Computed values

compound; symmetry; functional; remark; ΔE_mix vs. I4/mcm Ba3GaO5 and I4/mcm Ba3InO5 [meV per atom]
Ba6InGaO10; I-42m; DFT (r2SCAN); doubtful: the cell and its end members may not have kept one structure; 7.957